Simulation summary

According to r2SCAN meta-GGA, In2MnRh3 (Cmmm) has an average volume per atom of 16 Å3/atom.

At the r2SCAN meta-GGA level, Au6InPd (Amm2) shows a bare conduction-electron plasma energy Ep of 6.79 eV, a minimum Drude plasma frequency over polarization directions of 5.93 eV, a localised surface plasmon Q factor (−ε1/ε2) for 633 nm light of 1.1, a solar absorptivity of the opaque material of 27 %, a visible light transmission (VLT) through a 10 nm film of 35 % and a hyperbolic bandwidth of 0.00 eV.

At the r2SCAN meta-GGA level, the 121Sb Mössbauer spectrum of Hf3Zr3AuSb2 (P-62m) shows a Sb Mössbauer isomer shift with respect to InSb of 2.32 mm/s, a Sb quadrupole coupling constant of -0.64 mm/s, an antimony electric field gradient (Vzz) of 1.45 ×10²¹ V/m² and a Sb-site field-gradient asymmetry parameter of 0.00.

According to r2SCAN meta-GGA, AuLa8Rh5 (I-4) has a mean Bader effective charge QB of La of 1.25 e, a mean Bader effective charge QB of Rh of -1.71 e and a mean Bader effective charge QB of Au of -1.48 e.

At the r2SCAN+rVV10 level, C5H13ClN2O2 (P21) shows a G-modulus of 9.5 GPa, an E of 25.2 GPa, a Poisson's ratio σ of 0.32, a ρ of 1.46 g/cm^3, a K of 23.3 GPa and an elastic anisotropy (universal index) of 0.33.

According to r2SCAN+rVV10, Cs2KO2Pt (Pnnm) has a formation energy of -1.1 eV/atom.

At the r2SCAN meta-GGA level, CsNaNbF6 (P-31c) shows a DOS effective mass md* of the conduction band of 31 mₑ, a 300 K effective density of conduction-band states NC of 4.3e+21 per cm³, an E(next same-spin CB) − E(lowest CB) of 0.00 eV, a ΔE from CBM to opposite-spin CBM of 0.45 eV, a m*_DOS,h of 23 mₑ and a hole effective density of states (Nv) at 300 K of 2.8e+21 per cm³.

At the r2SCAN meta-GGA level, Ni2Sc3Sn4 (C2/m) shows a first-neighbor distance r(Ni–Sn) of 2.54 Å, a first-neighbor distance r(Sc–Ni) of 2.66 Å and a first-neighbor distance r(Sc–Sn) of 2.98 Å.

According to r2SCAN meta-GGA, Ga2LaPdRh (I-4m2) has an average Bader volume of La of 22.0 Å³, an average Bader volume of Rh of 20.6 Å³, an average Bader volume of Pd of 20.0 Å³ and an average Bader volume of Ga of 16.5 Å³.

According to r2SCAN meta-GGA, AgCu7 (P4/mmm) has an absorption cross section per unit volume of a small sphere in water from 400 to 700 nm of 29 μm²/μm³ and an absorption cross section per unit volume of a small sphere in water from 700 to 1350 nm of 1.0 μm²/μm³.

According to r2SCAN meta-GGA, AgIrY4 (F-43m) has a G-modulus of 24.7 GPa, an E of 65.8 GPa, a Poisson's ratio σ of 0.33, a ρ of 7.05 g/cm^3, a K of 64.4 GPa and an elastic anisotropy (universal index) of 0.05.

According to r2SCAN meta-GGA, Ni5Pd2Pt2 (C2/m) has a net magnetization of 0.6 μ_B/atom.

According to r2SCAN meta-GGA, Ca2Ga3Ru (P63/mmc) has a magnitude of the Ru quadrupole coupling constant of 52.0 MHz, a highest pure quadrupole resonance frequency of ruthenium of 15.6 MHz, a gallium electric field gradient (Vzz) of -11.1 ×10²¹ V/m², a Ga-site field-gradient asymmetry parameter of 0.27, a magnitude of the Ga quadrupole coupling constant of 45.9 MHz and a highest pure quadrupole resonance frequency of gallium of 23.2 MHz.

According to r2SCAN meta-GGA, Ni2Sc2Zn3 (C2/m) has a bare conduction-electron plasma energy Ep of 4.42 eV, a minimum Drude plasma frequency over polarization directions of 2.94 eV, a ħω of the lowest plasmon of 12.92 eV, a localised surface plasmon Q factor (−ε1/ε2) for 633 nm light of 0.40, a solar absorptivity of the opaque material of 36 % and a visible light transmission (VLT) through a 10 nm film of 27 %.

According to r2SCAN meta-GGA, MnPPd (P-62m) has a formation energy of -0.5 eV/atom.

At the HSE06 hybrid DFT level, AuCa2NPt (P4/mmm) shows a computed bandgap of 0.0 eV.

According to r2SCAN meta-GGA, HLaS2 (P21/m) has a formation energy of -1.6 eV/atom.

According to r2SCAN+U, MoNd3O7 (P212121) has a first-neighbor distance r(Mo–O) of 1.85 Å and a first-neighbor distance r(Nd–O) of 2.30 Å.

At the r2SCAN + spin-orbit coupling level, HgSe4SiTl2 (I-42m) shows a VB spin splitting of 0.00 meV, a magnitude of the conduction-band spin splitting of 0.00 meV and a SOC-induced spin-splitting parameter α (conduction band) of 0.09 eV Å.

According to r2SCAN + spin-orbit coupling, Co4TiZn3 (I4/mmm) has a Co orbital moment for magnetization along [1 −1 0] of 0.069 μ_B and a Co orbital moment for magnetization along the c axis of 0.053 μ_B.

According to r2SCAN+rVV10 shifted to the HSE06 gap, C8H4Br2O2 (C2/c) has a threshold energy for direct absorption of 1 per micrometer of 4.99 eV, a computed onset–gap separation (E_onset − E_gap) of 0.40 eV, a threshold energy for direct absorption of 10 per micrometer of 5.07 eV, an α_dir(589 nm) of 0.00 per μm and a limiting efficiency of a 0.5-micrometre-thick solar cell based on the direct absorption spectrum of 0.0 %.

According to r2SCAN meta-GGA, AuIn3Ir2Y3 (P-62m) has a ρ × λ (worst axis) of 19.6 ×10⁻¹⁶ Ω m².

At the r2SCAN meta-GGA level, Al15AuGa4La5 (I4mm) shows a reflectance at a wavelength of 450 nm of 57 %, a reflectance at a wavelength of 550 nm of 58 %, a reflectance at a wavelength of 633 nm of 62 % and a reflectance at a wavelength of 650 nm of 62 %.

According to r2SCAN+rVV10, Ba3SrPd (Pmn21) has an elastic tensor component C11 of 27.4 GPa, an elastic tensor component C12 of 7.6 GPa, an elastic tensor component C13 of 7.0 GPa, an elastic tensor component C22 of 24.6 GPa, an elastic tensor component C23 of 5.3 GPa and an elastic tensor component C33 of 28.9 GPa.

At the r2SCAN+rVV10 level, Mg2ScCl6 (P-1) shows an average Bader volume of Mg of 5.4 Å³, an average Bader volume of Sc of 12.2 Å³ and an average Bader volume of Cl of 30.0 Å³.

According to r2SCAN+U shifted to the HSE06 gap, CaFeO12P3Sn (R3c) has a threshold energy for direct absorption of 1 per micrometer of 4.22 eV, a computed onset–gap separation (E_onset − E_gap) of 0.15 eV, a threshold energy for direct absorption of 10 per micrometer of 4.38 eV, an α_dir(589 nm) of 0.00 per μm and a limiting efficiency of a 0.5-micrometre-thick solar cell based on the direct absorption spectrum of 0.0 %.

At the r2SCAN meta-GGA level, In4LaRh2 (Pnma) shows a ρ × λ (worst axis) of 32.9 ×10⁻¹⁶ Ω m².

According to r2SCAN meta-GGA, GaO9P3 (P21/c) has a DOS effective mass md* of the conduction band of 0.56 mₑ, a 300 K effective density of conduction-band states NC of 1e+19 per cm³, an energy of the next conduction band above the lowest one of 0.40 eV, an effective mass of holes of 8.2 mₑ, a m*_DOS,h of 8.7 mₑ and a hole effective density of states (Nv) at 300 K of 6.4e+20 per cm³.

At the r2SCAN meta-GGA level, CuPtTi (I4mm) shows a Ti-3d N(EF) per eV per Ti atom of 0.87, a Pt-5d N(EF) per eV per Pt atom of 0.18 and a Cu-3d N(EF) per eV per Cu atom of 0.044.

According to r2SCAN meta-GGA, AsOPtY (P4/nmm) has an oxygen electric field gradient (Vzz) of -0.14 ×10²¹ V/m², an O-site field-gradient asymmetry parameter of 0.00, a magnitude of the O quadrupole coupling constant of 0.084 MHz and a highest pure quadrupole resonance frequency of oxygen of 0.025 MHz.

According to r2SCAN meta-GGA, Ti2NiSb (P21/m) has a magnitude of the Sb quadrupole coupling constant of 29.1 MHz and a highest pure quadrupole resonance frequency of antimony of 7.78 MHz.

According to r2SCAN meta-GGA, Co14FeNi (Amm2) has a Fe-3d N(EF) per eV per Fe atom of 0.29, a Co-3d N(EF) per eV per Co atom of 0.51 and a Ni-3d N(EF) per eV per Ni atom of 0.38.